First-principles data

Crystal & Space group & Case & Functional & Cell volume per atom [Å3/atom] \\
\hline
BiPbRb & P6$_3$mc, hexagonal & +2% (11$\bar{2}$0) biaxial strain & DFT-r2SCAN & 43.9 \\